Computed values

Task: estimate the DFT (r2SCAN) result for SmRh2Ge2 [I4/mmm] (remark: doubtful: it includes the strain energy of another functional's geometry).
Answer: formation energy per atom -0.92 eV per atom